Computed values

Compound & Symmetry & Theory & Remark & Result \\
\hline
HfZn$_{5}$ & Cmmm, No. 65 & MACE-MPA-0 (machine-learned potential) & without LO-TO splitting & highest zone-center phonon frequency 169 cm-1 \\
Ni6AlSi & P4/mmm & PET-OMat-S (machine-learned potential) & - & formation energy -0.45 eV/atom \\
Sr$_{3}$Hf$_{3}$Sb$_{2}$P$_{4}$ & P$\bar{1}$, No. 2 & optB86b-vdW & - & calculated band gap 0.00 eV \\
Na2AsPS4 & P1 & r2SCAN & - & volume 23.4 Å³/atom \\